## gallium on the silicon site near the interface of Si3N4 on polar-face GaN, 5.0 Å into the amorphous Si3N4 from interface 2, the N face, (000-1), of GaN against Si3N4, at a site bonded to 4 N
HSE06 results
remark: one site in one model; this method missed its lab check
14N isotropic hyperfine interaction at the main spin-bearing atom, charge state 0: 20.8 MHz

## N on O's site near the interface of amorphous HfO2 on amorphous InGaZn4O7, 5.5 Å into the amorphous HfO2 from interface 2, at a site bonded to 4 Hf
HSE06 results
remark: one site in one model; this method missed its lab check
14N isotropic hyperfine interaction at the main spin-bearing atom, charge state +2: 31.9 MHz